First-principles data

compound & space group & system & functional & remark & result \\
\hline
PtTa2S6 & C2/m & Se substituting for S (site 2 of 3), 1 in 18 & DFT-r2SCAN & - & average DOS within approximately ±0.4 eV of the Fermi level 0.101 states/eV per atom \\
trigonal InAl$_5$N$_3$P$_3$ & No. 156 & Sb$_{P}$ defect (next to 3 Al and 1 In), 1 in 12 & r²SCAN+SOC & - & average DOS within approximately ±0.4 eV of the Fermi level 0.095 states/eV per atom \\
tetragonal Cs$_2$MgPbP$_2$ & No. 115 & - & DFT-r2SCAN & - & average DOS within approximately ±0.4 eV of the Fermi level 0.188 states/eV per atom \\
monoclinic TiZr$_2$TaSe$_8$ & No. 12 & neutral V$_{Se}$ defect (site 4 of 4), 24-atom cell & optB88-vdW & - & average DOS within approximately ±0.4 eV of the Fermi level 0.565 states/eV per atom \\
orthorhombic Ti$_3$NbRu$_3$Co & No. 38 & neutral V$_{Co}$ defect, 32-atom cell & DFT-r2SCAN & - & average DOS within approximately ±0.4 eV of the Fermi level 0.494 states/eV per atom; spin polarisation of the electronic states near the Fermi level 28.77 %; total magnetic moment per cell 3.829 μ_B; maximum local spin moment 1.571 μ_B \\
tetragonal Hf$_2$Ni$_2$Sn & No. 136 & - & HISS & - & average DOS within approximately ±0.4 eV of the Fermi level 0.286 states/eV per atom \\
IrNi3Ge2 & Pmc21 & neutral Ge vacancy (next to 4 Ir and 5 Ni), 24-atom cell & optB88-vdW & - & average DOS within approximately ±0.4 eV of the Fermi level 0.702 states/eV per atom \\
orthorhombic Ti$_2$TaNbC$_4$ & No. 47 & neutral Ta$_{Ti}$ defect, 32-atom cell & DFT-r2SCAN & - & average DOS within approximately ±0.4 eV of the Fermi level 0.274 states/eV per atom \\
Pd4In3 & R-3 & - & DFT (LDA) & - & average DOS within approximately ±0.4 eV of the Fermi level 0.374 states/eV per atom \\
tetragonal Sc$_8$Si & No. 139 & - & DFT-PBEsol & - & average DOS within approximately ±0.4 eV of the Fermi level 1.548 states/eV per atom \\
Fe3As & Pm-3n & - & DFT-r2SCAN & - & average DOS within approximately ±0.4 eV of the Fermi level 0.554 states/eV per atom; spin polarisation of the electronic states near the Fermi level -32.59 %; maximum local spin moment 2.774 μ_B \\
Ca3Mg4 & P63/m & - & DFT-PBEsol & - & average DOS within approximately ±0.4 eV of the Fermi level 0.815 states/eV per atom \\
Cu3IrIn8 & Pm-3m & - & DFT-HSE06 & doubtful & average DOS within approximately ±0.4 eV of the Fermi level 0.352 states/eV per atom; polycrystalline shear modulus in the Voigt-Reuss-Hill approximation 34.12 GPa; Hill-averaged Young's modulus 88.22 GPa; formation energy referenced to the Fm$\bar{3}$m phases of IrIn$_2$ and CuIn$_2$ -8.128 meV per atom; VRH Poisson's ratio 0.293; longitudinal sound speed in the polycrystalline material 3.713 km/s \\
trigonal ZrTaS$_2$Te$_2$ & No. 156 & neutral Ta$_{Zr}$ defect, 24-atom cell & optB88-vdW & - & average DOS within approximately ±0.4 eV of the Fermi level 0.536 states/eV per atom \\
Sn3Si2 & Imm2 & - & DFT-r2SCAN & - & average DOS within approximately ±0.4 eV of the Fermi level 0.066 states/eV per atom \\
tetragonal IrCoPt & No. 107 & Au$_{Ir}$ defect, 1 in 18 & DFT-r2SCAN & doubtful & average DOS within approximately ±0.4 eV of the Fermi level 0.993 states/eV per atom; spin polarisation of the electronic states near the Fermi level 0.91 %; total magnetic moment per cell 0.889 μ_B; maximum local spin moment 2.135 μ_B \\